DFT results

Formula  Space group  System  Method  Remark  Result
4H-carborundum  -  N interstitial (N<sub>i</sub>), 4H polytype, neutral, 1 unpaired electron, 1e20 defects/cm³  PBEsol (partly with r2SCAN force constants) + T-matrix and Boltzmann transport  the same calculation in r2SCAN missed its lab check; leaves out scattering by the defect's spin or reorientation; from a small supercell, whose images affect the defect strongly  lattice thermal conductivity at 300 K (perpendicular to c) 207 W/(m K); lattice thermal conductivity at 300 K (along c) 176 W/(m K)
rutile germanium oxide  -  P substituting for Ge (PGe), defect charge +1, concentration 1e20 cm⁻³, carrier-phonon scattering not included  HSE06 (partly with r2SCAN force constants) + T-matrix and Boltzmann transport  the same calculation in r2SCAN missed its lab check on dopants that give free carriers; the defect's scattering is probably a little low  lattice thermal conductivity at 300 K (perpendicular to c) 38.5 W/(m K); lattice thermal conductivity at 300 K (along c) 61.8 W/(m K)
zinc-blende InP  F-43m  La on In's site, neutral, 1e20 defects/cm³  PBEsol (partly with r2SCAN force constants) + T-matrix and Boltzmann transport  the same calculation in r2SCAN missed its lab check; from a small supercell, whose images affect the defect strongly  lattice thermal conductivity at 300 K (with only the defect's mass change) 43.6 W/(m K); lattice thermal conductivity at 300 K (with only the defect's force-constant change) 16.7 W/(m K)
cubic BN (boron nitride)  F-43m, No. 216  As interstitial (As<sub>i</sub>), defect charge +3, concentration 1e20 cm⁻³, carrier-phonon scattering not included  r2SCAN + T-matrix and Boltzmann transport  this method missed its lab check on dopants that give free carriers; the defect's scattering is probably a little low  lattice thermal conductivity at 300 K (with only the defect's force-constant change, as if it had no mass) 291 W/(m K)
w-aluminium nitride  -  Ni interstitial (Ni<sub>i</sub>), charge state 0, orientational average  r2SCAN + T-matrix and Boltzmann transport  this method missed its lab check  lattice thermal conductivity at 300 K (1e17 defects/cm³) 343 W/(m K); lattice thermal conductivity at 300 K (1e18 defects/cm³) 334 W/(m K); lattice thermal conductivity at 300 K (1e19 defects/cm³) 281 W/(m K); lattice thermal conductivity at 300 K (1e20 defects/cm³) 152 W/(m K); lattice thermal conductivity at 300 K (1e21 defects/cm³) 50.8 W/(m K)
zinc-blende gallium monoarsenide  -  Cr substituting for Ga (CrGa), q = -1, S = 4/2, without phonon–carrier scattering, n<sub>def</sub> = 1×10²⁰ cm⁻³  r2SCAN + T-matrix and Boltzmann transport  this method missed its lab check on dopants that give free carriers; the defect's scattering is probably a little low; leaves out scattering by the defect's spin or reorientation; rough, as its electronic state depends on the k-points; sensitive to a small gap between the defect's levels  lattice thermal conductivity at 300 K (with only the defect's force-constant change) 15.9 W/(m K)
wurtzite BeO  P63mc  N on O's site, charge -1, no free-carrier scattering, 1e20 defects/cm³, averaged over directions  r2SCAN + T-matrix and Boltzmann transport  this method missed its lab check on dopants that give free carriers; the defect's scattering is probably a little low; the change in the bonds probably reaches beyond the atoms calculated  lattice thermal conductivity at 300 K (free paths limited by boundaries to 20 nm) 51.7 W/(m K); lattice thermal conductivity at 300 K (free paths limited by boundaries to 100 nm) 136 W/(m K); lattice thermal conductivity at 300 K (free paths limited by boundaries to 1000 nm) 244 W/(m K)
beta-Ga2O3  C2/m  Ca on Ga's site, octahedral Ga site, charge -1, no free-carrier scattering, 1e20 defects/cm³, axes b < c < a  PBEsol (partly with r2SCAN force constants) + T-matrix and Boltzmann transport  the same calculation in r2SCAN missed its lab check on dopants that give free carriers; the defect's scattering is probably a little low  lattice thermal conductivity at 300 K (along a) 11.5 W/(m K); lattice thermal conductivity at 300 K (along b) 18.9 W/(m K); lattice thermal conductivity at 300 K (perpendicular to a and b) 15.0 W/(m K)
beta-Si3N4  P63/m  interstitial Fe, charge +1, 3 unpaired electrons, no free-carrier scattering, averaged over directions  r2SCAN + T-matrix and Boltzmann transport  this method missed its lab check on dopants that give free carriers; the defect's scattering is probably a little low; leaves out scattering by the defect's spin or reorientation; this method makes the pure crystal's conductivity far too high  lattice thermal conductivity at 300 K (1e17 defects/cm³) 204 W/(m K); lattice thermal conductivity at 300 K (1e18 defects/cm³) 201 W/(m K); lattice thermal conductivity at 300 K (1e19 defects/cm³) 186 W/(m K); lattice thermal conductivity at 300 K (1e20 defects/cm³) 145 W/(m K); lattice thermal conductivity at 300 K (1e21 defects/cm³) 64.4 W/(m K)
rock-salt magnesium monoxide  -  Gd substituting for Mg (GdMg), defect charge +1, concentration 1e20 cm⁻³, carrier-phonon scattering not included  PBEsol (partly with r2SCAN force constants) + T-matrix and Boltzmann transport  the same calculation in r2SCAN missed its lab check on dopants that give free carriers  lattice thermal conductivity at 300 K (with only the defect's mass change) 42.8 W/(m K)
rutile tin(IV) oxide  -  Fe interstitial (Fe<sub>i</sub>), charge state +3, 5 unpaired electrons, free-carrier scattering neglected, directionally averaged  HSE06 (partly with r2SCAN force constants) + T-matrix and Boltzmann transport  the same calculation in r2SCAN missed its lab check on dopants that give free carriers; the defect's scattering is probably a little low; leaves out scattering by the defect's spin or reorientation  lattice thermal conductivity at 300 K (1e17 defects/cm³) 47.7 W/(m K); lattice thermal conductivity at 300 K (1e18 defects/cm³) 47.1 W/(m K); lattice thermal conductivity at 300 K (1e19 defects/cm³) 42.8 W/(m K); lattice thermal conductivity at 300 K (1e20 defects/cm³) 26.7 W/(m K); lattice thermal conductivity at 300 K (1e21 defects/cm³) 10.7 W/(m K)
wurtzite GaN  P63mc  As on N's site, charge +1, 1 unpaired electron, no free-carrier scattering, 1e20 defects/cm³, averaged over directions  PBEsol (partly with r2SCAN force constants) + T-matrix and Boltzmann transport  the same calculation in r2SCAN missed its lab check on dopants that give free carriers; leaves out scattering by the defect's spin or reorientation; rough, as its electronic state depends on the k-points; sensitive to a small gap between the defect's levels  lattice thermal conductivity at 300 K (with only the defect's mass change) 161 W/(m K)
cubic BAs  F-43m  Fe on B's site, charge +1, no free-carrier scattering, 1e20 defects/cm³  r2SCAN + T-matrix and Boltzmann transport  this method missed its lab check on dopants that give free carriers  lattice thermal conductivity at 300 K (with only the defect's mass change) 326 W/(m K); lattice thermal conductivity at 300 K (with only the defect's force-constant change) 205 W/(m K)
ZnInGaO4  R3m  Sb on Ga's site, ordered model, neutral, 1e20 defects/cm³  HSE06 (partly with r2SCAN force constants) + T-matrix and Boltzmann transport  the same calculation in r2SCAN missed its lab check; the real, disordered material conducts heat much less well  lattice thermal conductivity at 300 K (perpendicular to c) 17.8 W/(m K); lattice thermal conductivity at 300 K (along c) 13.7 W/(m K)
wurtzite ZnO  P63mc  Nb on Zn's site, charge +3, no free-carrier scattering, 1e20 defects/cm³, averaged over directions  HSE06 (partly with r2SCAN force constants) + T-matrix and Boltzmann transport  the same calculation in r2SCAN missed its lab check on dopants that give free carriers; the defect's scattering is probably a little low; the change in the bonds probably reaches beyond the atoms calculated  lattice thermal conductivity at 300 K (with only the defect's force-constant change) 28.4 W/(m K)
cubic AlSb (aluminium antimonide)  F-43m, No. 216  Si substituting for Sb (SiSb), q = -1, without phonon-carrier scattering  HSE06 (partly with r2SCAN force constants) + T-matrix and Boltzmann transport  the same calculation in r2SCAN missed its lab check on dopants that give free carriers; the defect's scattering is probably a little low  lattice thermal conductivity at 300 K (1e17 defects/cm³) 68.4 W/(m K); lattice thermal conductivity at 300 K (1e18 defects/cm³) 66.7 W/(m K); lattice thermal conductivity at 300 K (1e19 defects/cm³) 57.0 W/(m K); lattice thermal conductivity at 300 K (1e20 defects/cm³) 34.4 W/(m K); lattice thermal conductivity at 300 K (1e21 defects/cm³) 13.4 W/(m K)